Computed values

PBE+U gives the (0001) surface of Fe2O3 (R-3c) (8.8 Å film) (remark: doubtful: it includes the strain energy of another functional's geometry) a specific surface energy of 1.24 J/m2. As measured, Fe2O3 (haematite, R-3c) has a mean surface energy of 1.357 J/m² (surface free energy in vacuo). DFT-r2SCAN gives a c-boron monophosphide(110) slab (11.2 Å thin film) a specific surface energy of 2.10 J/m2.